Formula & Symmetry & Theory & Calculated band gap [eV] \\
\hline
CdRbAs & P6_3/mmc & DFT-HSE06 & 0.41 \\